{"compound": "interstitial N at the (131) twin boundary in C54 TiSi2", "system": "one solute atom per 0.73 nm², with a the shortest axis and c the longest", "method": "r2SCAN", "remark": "not checked against measurements", "segregation energy from an interstitial site in bulk TiSi2 (negative if bound) (most stable site) [eV]": -1.00}